Computed values

Task: estimate the r2SCAN+rVV10 result for the ligand transfer F* + SiHCl(CH3)2 → Cl* + SiHF(CH3)2, which hands Cl to a top Ca atom (originally bonded to 7 F) on (111) CaF2 (surface unit cell of 1.52 nm²).
Answer: Bader charge of the reacting Ca atom in the activated complex 1.69 e, Bader charge of the reacting F atom in the activated complex -0.90 e, Bader charge of the reacting Si atom in the activated complex 2.96 e and Bader charge of the reacting Cl atom in the activated complex -0.78 e